First-principles data

Formula  Space group  Case  Functional  Remark  Result
Mg6SSeTe4  P3m1, #156  +3.38% shear, axes [0001] and [11-20]  SevenNet-l3i5+D3(BJ) (machine-learned potential)  -  energy relative to the unstrained cell 1.202 meV/atom; shear stress 0.383 GPa
Co3MnPt2  C2/m, #12  uniaxial strain ε = -0.75% along [010]  DFT-r2SCAN  doubtful  energy relative to the unstrained cell 0.287 meV/atom; uniaxial stress, positive in tension -0.865 GPa
SSr4Te3  Pm-3m, #221  uniaxial [001] strain of +2%, laterally clamped  PET-OMat-S (machine-learned potential)  -  energy relative to the unstrained cell 3.218 meV/atom; uniaxial stress, positive in tension 1.386 GPa
Ag4O5W  I4/m, #87  (001) plane strained biaxially by -1%  DFT-r2SCAN  -  energy relative to the unstrained cell 1.476 meV/atom; mean in-plane stress, positive in tension -1.375 GPa
CsIrF6  R-3m  +1.5% uniaxial strain along [0001]  MACE-MPA-0 (machine-learned potential)  -  energy relative to the unstrained cell 0.379 meV/atom; uniaxial stress, positive in tension 0.377 GPa
ZrSnPtS6  P3m1  -0.5% biaxial strain in the (0001) plane  PET-MAD-S 1.6+D3(BJ) (machine-learned potential)  -  energy relative to the unstrained cell 0.592 meV/atom; mean in-plane stress, positive in tension -0.902 GPa
Bi2SbZr3  Cmcm, #63  uniaxial strain ε = -3% along [010]  PET-MAD-S 1.6 (machine-learned potential)  -  energy relative to the unstrained cell 9.106 meV/atom; uniaxial stress, positive in tension -4.178 GPa
Ga5InP2Sb4  P3m1, #156  (0001) plane strained biaxially by +1.5%  SOGGA  -  energy relative to the unstrained cell 4.256 meV/atom; mean in-plane stress, positive in tension 1.791 GPa
MnFe14Co  Cmmm  +0.5% uniaxial strain along [100]  MEAM (force field)  -  energy relative to the unstrained cell 0.116 meV/atom; uniaxial stress, positive in tension 0.621 GPa
2H delafossite AlCuO2  -  (10-10) plane strained biaxially by +0.5%  SevenNet-0 (machine-learned potential)  -  energy relative to the unstrained cell 0.701 meV/atom; mean in-plane stress, positive in tension 2.174 GPa
HT-GePtTi  -  -2.25% biaxial strain parallel to (001), zero out-of-plane strain  PET-OMat-S (machine-learned potential)  -  energy relative to the unstrained cell 19.53 meV/atom; mean in-plane stress, positive in tension -9.303 GPa
CoCu5Pt  R3m, #160  (0001) plane strained biaxially by +2.4%  EAM (force field)  -  energy relative to the unstrained cell 10.09 meV/atom; mean in-plane stress, positive in tension 5.172 GPa